formula  system  theory  remark  barrier height ΔE‡ relative to the infinitely separated molecule and glass [eV]  activation energy relative to the molecule's lowest-energy state next to the bond [eV]
low-k organosilicate glass (SiCOH) with a 1:1 CH3:Si ratio (Si22C22O33H66 supercell)  reaction Si-CH3 + H2S → Si-SH + CH4 of one molecule with one Si-CH3 bond, one 1.84 Å bond taken as representative, with the attacked Si bonded to O at 1.62, 1.63, 1.63 Å and C at 1.84 Å and the leaving C bonded to 3 H and 1 Si at 111°, 111° and 111° to the bond  PBE0-D3(BJ) on r2SCAN+rVV10 geometries  barely checked against measurements; the glass is a bond-switching model; probably about 0.2 eV too low, to judge by coupled cluster on molecules  2.37  2.64